Calculated properties

- Cr2NiB2 (chromium nickel boride) (No. 71): DFT (r2SCAN) lattice constant a 3.027 Å, b-axis length 4.349 Å, c-axis lattice parameter 6.584 Å, D_calc 7.061 g/cc, average nearest-neighbor distance ⟨d_NN⟩ 1.964 Å
- AgBGeO4 (No. 82): WC cell volume per atom 12.0 Å³/atom
- intermetallic VCu (No. 123): DFT-LDA heat of formation 0.11 eV atom⁻¹
- HgZn3S2Te2 (No. 160): DFT (r2SCAN) (remark: doubtful: it includes the strain energy of another functional's geometry) heat of formation -0.55 eV atom⁻¹